DFT results

monoclinic PdS4Se2Ta2 [Cm]; PBE+D3(BJ); lattice constant a 11.88 Å; lattice constant b 3.267 Å; lattice constant c 10.12 Å; β of the conventional cell 116.1 °